DFT results

cubic perovskite lead titanate, (100) surface; band alignment in G0W0 (on r2SCAN's bands) (remark: about 0.5 eV more on a face of like energy; the crystal distorts in a learned potential); lowest carrier injection barrier from silicon in single-shot GW: 0.18 eV